DFT results

We ran vdW-DF2 on Y2ScAg3O6 in C2/m (remark: doubtful) and found that its m_h* (harmonic average over directions) is 0.813 m_0.
When Zn2ZrO4 in C2/m is calculated with SCAN+rVV10, the m_h* (harmonic average over directions) is 1.211 m_0.
We ran r2SCAN on Na2InScS4 in P-3m1 and found that its m_h* (harmonic average over directions) is 0.608 m_0.
We ran LDA on In2SeCl4 in I4/mmm and found that its m_h* (harmonic average over directions) is 0.281 m_0.